* rhombohedral InGa₂BP₄ in R3m, +0.5% (0001) biaxial strain: DFT-LDA (remark: doubtful: the gap is so narrow that the bands may be crossed or inverted) computed direct gap Eg,dir 0.117 eV
* monoclinic Cu₂HfSe₃ in P2₁/m: GGA-PBEsol computed direct gap Eg,dir 0.464 eV
* Zn4HgSeTe4 in I-4: HSE06 hybrid DFT computed direct gap Eg,dir 1.631 eV
* rhombohedral CdHfN₂ in R3̄m, -0.8% (0001) biaxial strain: DFT-LDA computed direct gap Eg,dir 2.458 eV
* hexagonal K₂NaBi in P6₃/mmc, -3% (0001) biaxial strain: r2SCANh computed direct gap Eg,dir 0.699 eV
* GaSF in R3m, at 2 GPa: r2SCAN meta-GGA computed direct gap Eg,dir 4.066 eV
* monoclinic BaAg₂SiS₂Te₂ in C2: HISS+SOC computed direct gap Eg,dir 2.123 eV
* monoclinic SrGa₄O₇ in C2/c, ε_[010] = +1.5%, uniaxial: HSE06 hybrid DFT computed direct gap Eg,dir 4.320 eV